r2SCAN predicts that a KLa3S2F6(112) slab (P4mm, #99) has a surface energy of 0.6 J m-2.